Simulation summary

Within PBEsol + Landauer transport, the Ag impurity in a Σ3 [1-10](112) symmetric tilt boundary of FCC Ir (Ir-site substitution, solute areal density 1.38 nm⁻²) (remark: the same calculation in r2SCAN missed its lab check on pure metals' clean boundaries; may not be converged) is found to have a ΔγGB (specific resistance change from the clean GB) of 0.012 fΩ m², a resistance–area product (RA) of 0.575 fΩ m², a mean probability of electron backscattering at the interface of 53.6 % and a Landauer conductance per unit area of 0.9329 ×10¹⁵ S/m².